Simulation summary

When a single ruthenium adatom on Cu(100) whose surface layer is a quarter Ni is calculated with r2SCAN+rVV10 (remark: the added element's arrangement is assumed), the place-exchange energy with a surface atom is -0.306 eV.